First-principles data

Crystal & Case & Functional & Remark & ε(-1/-2) − E$_{VBM}$, 4H-SiC [eV] \\
\hline
C on Si's site near the interface of SiO2 on 4H-SiC(1-100) & 2.0 Å into the 4H-SiC from interface 1, at a site bonded to 4 C & r²SCAN & one site in one model; one charge is only metastable; the same calculation in HSE06 missed its lab check & 3.14 \\